rev-vdW-DF2 gives CuInBr4 (C2/m) (-2.4% biaxial strain in the (100) plane) a calculated smallest valence-to-conduction band gap at the same k-point of 0.379 eV.
RS-DDH predicts that Sr2CdO2I2 (C2/m) (on the lattice of Sr2ZnO2I2) has a calculated smallest valence-to-conduction band gap at the same k-point of 5.022 eV.
HSE06+D3 gives C16H12N8S2 (P-1) a calculated smallest valence-to-conduction band gap at the same k-point of 2.896 eV.
HSE gives Ga2AlP2As (Pmm2) a calculated smallest valence-to-conduction band gap at the same k-point of 2.152 eV.
r²SCAN predicts that SrPbCr2O8 (I-4m2) (on the lattice of SrCaCr2O8) has a calculated smallest valence-to-conduction band gap at the same k-point of 2.545 eV.
HSE predicts that Pb7S3SeTe3 (R3m) has a calculated smallest valence-to-conduction band gap at the same k-point of 0.704 eV.
GGA-PBEsol predicts that TlVF8 (Amm2) (+2% uniaxial strain along [001]) has a calculated smallest valence-to-conduction band gap at the same k-point of 2.018 eV.
DD-RSH-CAM predicts that Sr3Sc2O6 (I4/mmm) has a calculated smallest valence-to-conduction band gap at the same k-point of 5.391 eV.
DD-r2SCANH predicts that C9H3Cl2NO2S (C2/c) (at 1.5 GPa) has a calculated smallest valence-to-conduction band gap at the same k-point of 4.926 eV.
GGA-PBEsol gives Zr2Pd2InP (I-42d) (+1.5% biaxial strain in the (100) plane) a calculated smallest valence-to-conduction band gap at the same k-point of 0.439 eV.
HSE predicts that Sn3P4 (P-43m) (-0.8% biaxial strain in the (111) plane) has a calculated smallest valence-to-conduction band gap at the same k-point of 1.510 eV, a median photon energy of the optical transitions of 4.460 eV, a strain energy of 0.253 meV/atom and an average in-plane stress (tensile positive) of -0.996 GPa.
SCAN predicts that ordered In0.5Al0.5Te (Cm) has a calculated smallest valence-to-conduction band gap at the same k-point of 0.854 eV.